At the rev-vdW-DF2 level, COOH* on Ru(101̄5) at an acac precoverage of 1.8 nm⁻² (1.69 nm² cell, acac: acetylacetonate) shows a minimum adsorbate–surface O–Ru distance of 2.12 angstrom, a minimum adsorbate–surface C–Ru distance of 2.02 angstrom, a longest intra-adsorbate O-C bond length of 1.34 angstrom and a r(O–H) within the adsorbate of 0.98 angstrom.